DFT results

reaction MoCp(CO)2(NO)* + H* → Mo(CO)2(NO)* + CpH* on Mo(321) | RPBE//rev-vdW-DF2 (remark: only an estimate, as no saddle converged; further bonds break past the saddle) | E_a relative to separately adsorbed reactants 1.66 eV
L12 ZrRh3 (Pm-3m), r2SCAN lattice parameters and atomic positions | HSE06 + Boltzmann transport with a constant mean free path (remark: not checked against measurements) | transverse ordinary magnetoresistance Δρ/ρ_0 (three-axis mean, B × mean free path = 100 T·nm) 0.30 % | transverse ordinary magnetoresistance Δρ/ρ_0 (three-axis mean, B × mean free path = 1000 T·nm) 17 % | longitudinal orbital magnetoresistance Δρ/ρ at Bℓ = 100 T nm, averaged over three axes 0.16 % | longitudinal orbital magnetoresistance Δρ/ρ at Bℓ = 1000 T nm, averaged over three axes 4.5 %
metal-ferroelectric-metal stack of (001)-oriented P4mm PbTiO3 and Pt(001) electrodes at zero bias, abrupt interfaces, fcc Pt metal strained to match a single-domain, PbO-terminated film of 17 cation planes, biaxial film strain -2% | RPBE on r²SCAN+rVV10 geometries (remark: the same calculation in r2SCAN+rVV10 missed its lab check; includes any change in the interface's bonding) | n-type SBH difference between polarization states (away from minus toward the electrode) 0.64 eV
Y5Si3C (P63/mcm), r2SCAN lattice parameters and atomic positions | LAK + Boltzmann transport with a constant mean free path (remark: the same calculation in r2SCAN missed its lab check; so anisotropic that a polycrystal's value can lie far from the mean) | normal Hall coefficient at 295 K (low field along a, negative for n-type conduction) 10.6 ×10⁻¹⁰ m³/C | initial slope dρ_H/dB of the ordinary Hall resistivity at 295 K for B ∥ c (negative if electron-like) -34.2 ×10⁻¹⁰ m³/C | ordinary R_H at 295 K (low-field limit, directional average, negative if electron-like) -4.33 ×10⁻¹⁰ m³/C
3C-SiC, (V_Si + N_C) complex, 3C polytype, charge 0, spin 3/2, about C3v symmetry, nucleus: Si with 4 C at 1.84 to 1.90 Å, 1.84 Å from the atom with the most spin, mean of 6 alike | PBEsol on HSE06 geometries (remark: a state with opposed spins is lower; not HSE06's ground state; the isotropic part lacks core polarization) | ²⁹Si Fermi contact term 8.21 MHz | silicon-29 dipolar hyperfine coupling constant (A∥ − A_iso)/2 0.09 MHz
aqueous cleavage of the Si-O bond of Si(CH3)(OH)2-OSiH3 (a cluster model of a low-k organosilicate) by water (helped by NH4⁺), associative pathway, 3 additional explicit waters, etchant concentration 1 mol/L | ωB97M-V/C-PCM//B3LYP-D4 (remark: this method missed its lab check) | ΔG(separated reactants → reactant complex) at 25 °C 21.0 kJ mol⁻¹ | relative Gibbs free energy of TS1 (Si-O bond forming and 2 H transfers, 25 °C, separated reactants set to zero) 121.7 kJ mol⁻¹ | free energy of the adduct intermediate relative to the isolated reactants at 25 °C 118.6 kJ mol⁻¹ | ΔG(TS2, Si–O cleavage + 2 H transfers) vs. separated reactants at 25 °C 120.5 kJ mol⁻¹ | ΔG(separated reactants → product complex) at 25 °C 40.4 kJ mol⁻¹
CaRh2B2 (Fddd), r2SCAN structure, axes a < b < c | r²SCAN + Boltzmann transport with a constant mean free path (remark: this method missed its lab check; the bands' parts of the mean Hall coefficient nearly cancel, so unequal scattering could change even its sign) | normal Hall coefficient at 295 K (low field along a, negative for n-type conduction) 21.1 ×10⁻¹⁰ m³/C | initial slope dρ_H/dB of the ordinary Hall resistivity for B ∥ b at 295 K (negative if electron-like) 4.55 ×10⁻¹⁰ m³/C | initial slope dρ_H/dB of the ordinary Hall resistivity at 295 K for B ∥ c (negative if electron-like) -5.05 ×10⁻¹⁰ m³/C | ordinary R_H at 295 K (low-field limit, directional average, negative if electron-like) 6.85 ×10⁻¹⁰ m³/C
aqueous reaction H2O2 + [Si(OH)3(OAl(OH)3)]⁻ → [Al(OH)3(OOH)]⁻ + Si(OH)4, 1 M undissociated species in pure water, implicit solvent only | ωB97M-V/SMD//B3LYP-D4 (remark: checked against only a few measurements) | Gibbs free energy change for the reaction at 25 °C 28.8 kJ mol⁻¹ | electronic reaction energy ΔE 41.0 kJ mol⁻¹